Computed values

gaseous Cu(acac)(py), name: (acetylacetonato)(pyridine)copper by ωB97M-V without VV10//ωB97X-D3(BJ) (remark: not checked against measurements) => mean electronic polarisability at zero frequency 24.0 Å^3
OH* on N(CH3)2-precovered Mo(110), 4.5 N(CH3)2 nm⁻², periodic surface cell of 1.12 square nanometres by r2SCAN+rVV10//rev-vdW-DF2 (remark: the same calculation in rev-vdW-DF2 missed its lab check on clean surfaces) => formation energy relative to H2O(g) and H2(g) -1.23 eV, coverage-induced change in adsorption energy from the clean surface (positive if weaker) 0.33 eV
α-Al2O3, iron interstitial (Fe(i)), spin state with total moment 0 μB for defect charge +2 and 1 μB for defect charge +1, metastable form of the defect at charge +1 by HSE06 (remark: the spin is unsure; a lower electronic state was found; such energies were too low in their lab check) => vertical transition energy for radiative electron capture, initial charge state +2 1.50 eV, vertical optical transition energy for electron ionization at q = +1 4.76 eV, vertical emission energy for radiative capture of a hole by the defect in charge state +1 3.36 eV, optical ionization energy (vertical) for hole detrapping from charge +2 6.61 eV
bare Ni(111) surface, ordered monolayer of the alkyne C20H38 (R-C≡CH → RCC* + ½ H2, R = octadecyl), grafting density 4.81 molecules/nm², 1 per simulation cell by rev-vdW-DF2 => number of tail bonds in the gauche conformation 0 per cell, average number of bonds formed with the substrate 6 per molecule, average distance from the adsorbate's C to the surface Ni atoms it is bonded to 1.97 Å
anatase-type TiO2 with Ti-site co-doping by 1 Dy and 1 Ta per 16 formula units, lowest-energy config. found, stress σ = 0, s.g. P1, ideal anatase axes a ≤ b by LDA (remark: the same calculation in PBEsol on the r2SCAN+rVV10 structure missed its lab check) => a-axis high-frequency permittivity ε∞ 6.52, ε^∞_bb 6.46, ε∞ along c 5.90
cyclo[C(CH2CH2)CHCHCHCH]* → cyclo[C(CH2CH)CHCHCHCH]* + H* on Ir(100) by harmonic transition-state theory on optB88-vdW//rev-vdW-DF2 (remark: the same calculation in rev-vdW-DF2 missed its lab check on barriers) => log10 kf(200 °C) in s⁻¹ 11.6, log10 kf(300 °C) in s⁻¹ 11.8, log10 kf(400 °C) in s⁻¹ 12.0, log10(k_rev/s⁻¹) at 300 °C, per site at unit coverages 7.1
hydroxylated cubic bixbyite In2O3(111) (3.4 bridging OH/nm²), surface In atom (bonded to 5 O, and to O of the adsorbate; 1.4 Å below the adsorbate-free surface's top heavy atom; one of 2 alike) beside the adsorbed product of the step OH* + MeOH → OMe* + H2O, adsorbate coverage of 0.56 per nm² by HSE06 ΔSCF on r2SCAN+rVV10 geometries (remark: the product may have lower forms) => ΔBE(In 3d5/2) vs. the substrate peak 0.20 eV
MoO2Br2 adsorbed on Si-terminated Mo3Si(110) precovered with 7.4 CH3 per nm², 1.35 nm² cell by r2SCAN+rVV10//rev-vdW-DF2 (remark: the same calculation in rev-vdW-DF2 missed its lab check on clean surfaces; the surface itself rearranges; the layer rearranges into a higher form than its reference, and a lower one may exist; the layer has a lower arrangement that the search missed) => adsorbate binding energy (negative = attractive) -0.82 eV
β-Si3N4(0001) with 6.0 NH2 and 6.0 NH per nm², then modified (added HF: 1.3 per nm²), recoil ejection of HF from the surface, kick along the outward normal to the group HF as a whole, which has no covalent bonds to the surface and whose F lies 0.94 Å below the highest atom, 1.50 nm² cell at 0 K by r2SCAN molecular dynamics (remark: not checked against measurements) => residual outward E_trans of escaped HF (est., E_recoil = 1.582 eV) 0.23 eV, residual outward E_trans of escaped HF (est., E_recoil = 1.734 eV) 0.44 eV, residual outward E_trans of escaped HF (est., E_recoil = 2.083 eV) 0.82 eV, residual outward E_trans of escaped HF (est., E_recoil = 2.406 eV) 1.13 eV
otherwise clean GaAs(001)-β2(2×4), reaction PH2* + H* → PH* + H2(g) (elimination from an adsorbed fragment; the group's H leaves with the other site's H) at a threefold atom at the trench's edge and the dimer atom that it bears (Ga-PH2 and As-H), 2.55 nm² cell by RPBE//r2SCAN+rVV10 (remark: not checked against measurements; the path's product lies well above the lowest) => energy barrier of the reverse surface reaction, from adsorbed products 0.73 eV
Cu(111) surface carrying 13.7 adsorbed iodine atoms per nm², with no termination before adsorption, removal of one surface atom as CuI(g), in-plane supercell area: 0.66 nm2 by RPBE//r2SCAN+rVV10 (remark: not checked against measurements; a rebuilt layer, which a real surface needn't reach; an upper bound; r2SCAN+rVV10's magnetism here may be an artefact) => minimum removal energy over the sites sampled, any ligands coming from the surface 2.29 eV
free-standing (110)-cut membrane of rutile-structured SnO2 (P42/mnm) comprising 6 cationic layers, 2×1 cell, bare, 2 Ga_Sn + 1 V_O per 43 Å² cell, dopants in the second cation layer by r2SCAN+rVV10 (remark: not checked against measurements) => average effective coordination number of Ga 4.9, mean gallium bond length ⟨d⟩ 1.946 Å, average q_Bader(Ga) 1.96 e, shortest Ga–Ga distance 3.31 Å, distance from the O vacancy to the nearest Ga atom 2.31 Å, avg. bond-vector change (far from dopants) 0.01 Å
surface step Al(CH3)2Cl(ads) → Al(CH3)Cl(ads) + CH3(ads) on Al/Co-terminated CoAl(110) with a preadsorbed CH3 coverage of 6.6 nm⁻², periodic surface cell of 0.91 square nanometres by harmonic transition-state theory on RPBE//rev-vdW-DF2 (remark: the barrier may be too high, as the path starts above the reactants' lowest state; the saddle has no imaginary mode on a rigid slab; may be too fast, as any rise to the separated fragments isn't counted) => log10 of the reactive sticking probability at 300 °C, assuming no blocking by the layer -26.6
Si (space group #227), Ta_i at the undissociated 60° dislocation core, Burgers vector 1/2⟨110⟩, line along ⟨110⟩, glide plane (111), core structure: glide set, with a 5/7 ring and its core atoms paired along the line, one defect per 15.4 Å of line by r2SCAN (remark: not checked against measurements) => charge transition level ε(+2/+1) in the bulk, relative to the VBM 0.13 eV, charge transition level ε(+1/0) in the bulk, relative to the VBM 0.27 eV, charge transition level ε(0/-1) in the bulk, relative to the VBM 0.65 eV
gas-phase protolysis MoO2(acac)2 + HN(CH3)2 → MoO2(N(CH3)2)(acac) + Hacac, Hacac: acetylacetone (enol), acac: acetylacetonate by ωB97X-D3(BJ) => S(TS) − S(separated reactants) at 298 K and 1 bar on the singlet spin surface -186.7 J/(mol K), zero-point energy of the singlet transition state relative to the separated reactants 0.2 kJ/mol
reaction AlH2(N(CH3)2)* → AlH2* + N(CH3)2* on Al/Cu-terminated η2-CuAl(001) (axes b < c < a) by optB88-vdW//rev-vdW-DF2 (remark: the same calculation in rev-vdW-DF2 missed its lab check) => barrier height from the adsorbed reactant to the transition state 1.06 eV, saddle-point energy with respect to the gaseous reactant -1.57 eV